First-principles data

According to r2SCAN+D4, Hf₂N₃H₂ (C2/m) has a formation energy from the elements of -1.2 eV per atom.
According to r2SCAN+rVV10, LiCdBi (F4̄3m) has a magnetic moment per atom of 0.0 μB/atom.
At the DFT-r2SCAN level, NiAg₂In₆ (P3̄m1) shows a crystal density of 7.94 g/cm³, an energy above the convex hull of competing phases of 8 meV per atom, a cohesive energy Ec of 2.85 eV per atom and a D(EF) of 0.36 per eV per atom.
According to DFT-r2SCAN, KBiO3 (Fd-3m) has a formation energy from the elements of -1.3 eV per atom.
At the r2SCAN+rVV10 level, Ni₃Te(101̄0) surface (P6₃/mmc) shows a surface energy per unit area of 0.8 J/m2.
According to r2SCAN+rVV10, Ba₂CuS₃(001) surface (Immm) has a vacuum work function of 3.1 eV.
At the B3LYP level, Sr15Cu32ScO31N (Pmm2) shows a crystal density of 5.28 g/cm³ and an energy above the convex hull of competing phases of 46 meV per atom.
According to DFT-r2SCAN, manganese(II) hexacyanoferrate(II) (P3̄1m) has a magnetic moment per atom of 0.0 μB/atom.